Computed values

With PBEsol on HSE06 geometries, we obtain for the oxygen-germanium pair (O_N–Ge_Al) in w-AlN (charge +1, spin 1/2, about Cs symmetry, nucleus: O with 3 Al at 1.83 to 1.84 Å, part of the defect, 2.48 Å from the atom with the most spin) (remark: this charge is never the stable one) an isotropic ¹⁷O hyperfine constant A_iso of -140 MHz, a ¹⁷O anisotropic HFCC A_aniso (A∥ = A_iso + 2A_aniso) of -22.3 MHz, a ¹⁷O NQCC of 2.07 MHz and a ∫(ρ↑ − ρ↓) dV over the atom's Voronoi cell of 0.165 electrons.